We ran DFT-PBEsol on the (11-20) surface of trigonal SrY2S3 [P-3m1] (7.9 Å thick) and found that its vacuum work function is 2.49 eV.

When monoclinic SiGe [P21/m] is calculated with DFT-HSE06, the calculated largest energy gap near the Fermi level is 1.117 eV and the calculated gap between the highest occupied and lowest unoccupied levels is 1.117 eV. When Si0.5Ge0.5 (alloy, amorphous) is measured, the optical gap is 1.45 eV (film, hydrogenated a-Si,Ge:H, about 50 at.% Ge, glow discharge, Tauc plot).

We ran r2SCAN+D3(BJ) on a neutral Li interstitial in Ge3As2P [C2/m] (36-atom cell, from the pure elements) and found that its defect formation enthalpy ΔHf is -0.42 eV.

We ran MEAM (force field) on tetragonal Mn3Co5Ni2 [P4mm] (remark: not the ground state) and found that its stiffness matrix element C44 is 82.23 GPa and its Poisson's ratio (Voigt–Reuss–Hill average) is 0.329.

We ran r2SCAN+SOC on the (100) surface of tetragonal Zr2AgAl2 [P4/mbm] (16.6 Å thick) and found that its density of states within about 0.2 eV of the Fermi energy is 0.504 states/eV per atom.

When a Nb substitutional on Mo (14-fold site) in tetragonal Mo3Cr [P4/mmm] (substituted fraction x = 1/24) is calculated with DFT-r2SCAN, the lattice parameter a is 3.088 angstrom, the lattice constant c is 6.167 angstrom, the doped-site bond distance d_avg, averaged over the 14 nearest neighbours is 2.868 angstrom and the lattice volume change on a per-atom basis is 0.431 %.

We ran DFT-HSE06 on the (010) surface of La3RuSn [P21/m] (10.9 Å film) and found that its density of states within about 0.2 eV of the Fermi energy is 0.623 states/eV per atom.

We ran DFT (LDA) on monoclinic SnZrBr6 [C2/m] (remark: doubtful) and found that its effective mass of electrons is 0.98 m_e.